Calculated properties

| compound | space group | theory | bulk modulus [GPa] |
|---|---|---|---|
| tetragonal HfZrCAs | P4/mmm, tetragonal | PBEsol | 170 |
| B2 RhAl | - | PBEsol | 213 |